Simulation summary

r2SCAN+D3(BJ) predicts that MgGa₂ (Fd3̄m, No. 227) has a density of states N(E) averaged over approximately EF ± 0.2 eV of 0.324 states/eV per atom.